Calculated properties

Within r²SCAN, Ti6Al2N in I4/mmm is found to have an electric field gradient (EFG) Vzz at aluminum nuclei of -0.02 ×10²¹ V/m², an electric field gradient (EFG) Vzz at nitrogen nuclei of 0.33 ×10²¹ V/m², an asymmetry parameter of the electric field gradient at N of 0.00, a N quadrupolar coupling constant CQ (absolute value) of 0.161 MHz and a frequency of the uppermost N NQR line of 0.121 MHz. Within r2SCAN shifted to the HSE06 gap, Na2Np2VS6 in C2/m is found to have a calculated blueshift of the absorption onset from the bandgap of 0.07 eV, a lowest photon energy with direct absorption coefficient α_dir ≥ 10 μm⁻¹ of 2.05 eV, a direct absorption coefficient at 589 nm of 10 per μm and a η_max of an ideal 0.5 μm thick solar cell (direct transitions only) of 30.2 %. Within r²SCAN, Y4N3 in #139 (remark: metallic, and in good metals electrons carry most of the heat) is found to have an electronic thermal conductivity κe at 300 K estimated using the Wiedemann-Franz law of 22 W m-1 K-1, a K/μ of 1.36, a speed of longitudinal sound waves of 6.83 km s⁻¹, a vt of 4.16 km s⁻¹, a Debye-averaged speed of sound of 4.59 km s⁻¹, a θD of 532 K and a minimum phonon thermal conductivity of 1.3 W m-1 K-1. ZnNiCrO(PO4)2 in #62 was studied in r2SCAN+U, where its local magnetic moment on Ni equals 1.71 Bohr magnetons and its local magnetic moment on Cr equals -1.64 Bohr magnetons. Within r²SCAN, the 99Ru nuclear gamma resonance (NGR) spectrum of SrRu2BP in #107 is found to have a Ru Mössbauer shift δ (w.r.t. Ru metal) of -0.26 mm/s, a Ru Mössbauer quadrupole coupling constant e²qQ of 0.95 mm/s, an electric field gradient (EFG) Vzz at ruthenium nuclei of 12.3 ×10²¹ V/m² and an asymmetry parameter of the electric field gradient at Ru of 0.16. Within r2SCAN+rVV10, GaSe2 in #2 is found to have a second-order elastic constant C44 of 16.0 GPa, a second-order elastic constant C55 of 11.5 GPa, a second-order elastic constant C66 of 8.8 GPa, a second-order elastic constant C14 of 1.8 GPa, a second-order elastic constant C15 of 0.3 GPa and a second-order elastic constant C16 of 0.7 GPa. Within r²SCAN, Zr2BC in Cmcm is found to have a Zr 4d partial density of states at the Fermi level per eV per Zr atom of 0.51, a B 2p partial density of states at the Fermi level per eV per B atom of 0.10 and a C 2p partial density of states at the Fermi level per eV per C atom of 0.14. Within r²SCAN, BaPtAl4 in Pmma is found to have a Ba 5d partial density of states at the Fermi level per eV per Ba atom of 0.28, a Pt 5d partial density of states at the Fermi level per eV per Pt atom of 0.11 and an Al 3p partial density of states at the Fermi level per eV per Al atom of 0.16. Within r2SCAN+rVV10 shifted to the HSE06 gap, YCuTe2 in #62 is found to have a calculated blueshift of the absorption onset from the bandgap of 0.51 eV, a lowest photon energy with direct absorption coefficient α_dir ≥ 10 μm⁻¹ of 2.04 eV, a direct absorption coefficient at 589 nm of 14 per μm and a η_max of an ideal 0.5 μm thick solar cell (direct transitions only) of 20.1 %. Within r2SCAN+rVV10, Cs4SrSn3Te9 in #146 is found to have a cell volume per atom of 42.3 Å³ per atom. Within r²SCAN, EuPt2H6 in #123 is found to have a real part ε1 of the complex permittivity for 633 nm light of -14 and an imaginary permittivity ε″ at 633 nm of 4.7. TlAgPu2Br8 in #10 was studied in r2SCAN+rVV10, where its m*_DOS (electrons) equals 19 mₑ, its electron effective density of states (Nc) at 300 K equals 2.1e+21 cm⁻³, its energy of the next same-spin conduction band above the lowest conduction band equals 0.00 eV, its valence-band density-of-states effective mass equals 28 mₑ, its valence band effective density of states Nv at 300 K equals 3.8e+21 cm⁻³ and its valence-band separation Ev1 − Ev2 within the VBM spin channel equals 0.00 eV. Within r2SCAN+rVV10, Ba2SeS in #141 is found to have a Bader volume averaged over Ba sites of 28.2 Å3, a Bader volume averaged over Se sites of 42.4 Å3 and a Bader volume averaged over S sites of 38.7 Å3. Within r2SCAN+U, K2MgCrF6 in #139 is found to have a total magnetic moment per atom of 0.40 μ_B/atom. Within r²SCAN, K3Lu(BO3)2 in Pnnm is found to have a cell volume per atom of 14.3 Å³ per atom. KBa2NpO5 in #71 was studied in r²SCAN, where its nearest-neighbour bond length d(Np–O) equals 2.13 angstrom, its nearest-neighbour bond length d(Ba–O) equals 2.59 angstrom and its nearest-neighbour bond length d(K–O) equals 3.24 angstrom.